DFT results

The (010) face of cesium silver zirconium telluride CsAgZrTe3 (Cmcm) was studied in r2SCAN+rVV10, where its surface energy σ equals 0.36 J m⁻².
Within DFT (r2SCAN), fergusonite-type neodymium orthotantalate is found to have an elongation ratio of the Wulff shape of 1.12, a degree of flatness of the equilibrium particle shape of 1.347, a surface area fraction of the dominant form on the equilibrium crystal shape of 29 %, a surface energy weighted by Wulff facet area fractions of 1.08 J m⁻², a formation energy ΔE_f for a 5 nm crystallite of -3.377 eV per atom and an equilibrium morphology sphericity of 0.92.
Within r2SCAN+rVV10, Y2Se (Cmcm) is found to have a theoretical density of 5.15 g/cm³, a ΔE vs. competing phases of 13 meV/atom, an energy of cohesion of 5.14 eV per atom and a N(E_F) of 0.67 per eV per atom.
Within DFT (r2SCAN), the (331) intermetallic Fe5Ir surface (Cmmm) is found to have a work function φ of 4.22 eV.
zircon-type ZrSiO4 was studied in derived from HSE06, and from the study of self-trapping (r2SCAN, with the carrier's self-interaction removed), with any spin-orbit correction, where its calculated bandgap with any SOC correction, minus the depth of the hole polaron level equals 5.22 eV.
Within DFT (r2SCAN), the (201) surface of ZrTaC (C2/m) is found to have a surface energy σ of 2.34 J m⁻².
SrWN3 (P1) was studied in DD-RSH-CAM with spin-orbit coupling, where its calculated band-gap energy equals 2.15 eV.
Within r2SCAN+U ΔSCF, scaled to measurement, low-barium disilicate is found to have an estimated lowest 4f→5d absorption energy of Ce³⁺ of 4.12 eV.
Within DFT (r2SCAN), intermetallic Co4ZnGa11 (P2/m) is found to have a bulk modulus B of 114 GPa.
Within DFT (r2SCAN), the (10-12) surface of V2CP MAX phase (P63/mmc) is found to have a work function φ of 3.63 eV.
Within the study of a defect (r2SCAN, against HSE06's band edges), the As interstitial in orthorhombic silver indium disulfide is found to have a defect formation enthalpy at mid-gap E_F under the growth conditions most favourable to the defect of 2.14 eV and an interstitial formation energy at mid-gap (elemental reference) of 2.14 eV.
the scandium nickel telluride Sc4NiTe (Pnma) was studied in DFT (r2SCAN), where its ΔH_f equals -0.63 eV per atom.
Sc12MgCu12Sr11Se36 (Imm2) was studied in hybrid DFT (HSE06), where its calculated band-gap energy equals 1.50 eV.
Within DFT (r2SCAN), the (102) face of V5Si3 (pentavanadium trisilicide) (I4/mcm) is found to have a work function φ of 4.33 eV.
Within DFT (r2SCAN), zinc-blende GeC (F-43m) is found to have a modulus of rigidity of 162 GPa and a Young's modulus E of 378 GPa.
Within DFT (r2SCAN), the zirconium nitride Zr2N (P42/mnm) is found to have an elongation ratio of the Wulff shape of 1.05, a degree of flatness of the equilibrium particle shape of 1, a surface area fraction of the dominant form on the equilibrium crystal shape of 43 %, a surface energy weighted by Wulff facet area fractions of 2.074 J m⁻², a formation energy ΔE_f for a 5 nm crystallite of -1.118 eV per atom and an equilibrium morphology sphericity of 0.95.
Within r2SCAN+rVV10, the (010) shortite Na2Ca2C3O9 surface is found to have a surface energy σ of 0.89 J m⁻².
Sn2SiSe6 (Ibam) was studied in G0W0 with the Bethe-Salpeter equation (from r2SCAN) (remark: estimated for the indirect exciton, with the direct one at 2.26 eV), where its calculated G0W0+BSE optical gap equals 2.03 eV.
Within the study of doping limits (r2SCAN, against HSE06's band edges), Zn2Si2AsP3 (C2) is found to have a p-type pinning level E_pin − E_VBM of -0.09 eV and an n-type Fermi-level limit below E_C of 0.128 eV.
A neutral O vacancy in low-temperature orthorhombic NiLa2O4 was studied in r2SCAN+U, where its formation energy of a vacancy of the most electronegative species equals 5.13 eV and its vacancy-induced Δμ_tot equals 0.00 Bohr magnetons.
Within r2SCAN+U, Mn2Ge3O8 (C2/m) is found to have a theoretical density of 5.43 g/cm³ and a ΔE vs. competing phases of 4 meV/atom.
K2P (R-3m) was studied in the study of doping limits (r2SCAN+rVV10, against HSE06's band edges), where its n-type Fermi-level limit below E_C equals -0.044 eV and its p-type pinning level E_pin − E_VBM equals -0.25 eV.
Within DFT (r2SCAN), a neutral Fe vacancy in intermetallic TaFeIr2 (P4/mmm) (in the iron-rich limit) is found to have a formation enthalpy of 2.21 eV.
La8YCu7O24 (Pm-3m) was studied in r2SCANh, where its mean atomic volume equals 11.8 Å3/atom.
KRbTeO3 (P-3) was studied in DFT (r2SCAN), where its mean atomic volume equals 21.3 Å3/atom.
Within r2SCAN+rVV10, the (010) GaAgSeS surface (Cc) is found to have a surface energy σ of 0.52 J m⁻².
Ba8SnW16O72Te7 (Cm) was studied in DFT (r2SCAN), where its mean atomic volume equals 14.9 Å3/atom.
Rb2PdF5 (P4/mmm) was studied in r2SCAN+rVV10, where its modulus of rigidity equals 14 GPa.
Within DFT (r2SCAN), Eu3PbO (Pm-3m) is found to have a max. atomic moment of 6.67 Bohr magnetons, a magnetization of 1.93 T, a magnitude of the spin polarisation P at the Fermi energy of 97 % and a min(E_non-FM) − E_FM of 26 meV per magnetic atom.
Within DFT (r2SCAN), Mg2Ag3 (I4/mmm) is found to have a bulk modulus B of 76 GPa.
Within DFT (r2SCAN), the strontium lutetium oxide Sr3Lu4O9 (R3) is found to have a ΔH_f of -3.47 eV per atom.
The F interstitial in low-pressure magnesium boronitride was studied in DFT (r2SCAN), where its ΔV_rel(F_i) equals 6.9 Å³ and its change in total magnetization of the cell upon insertion of one F atom equals 0.97 Bohr magnetons.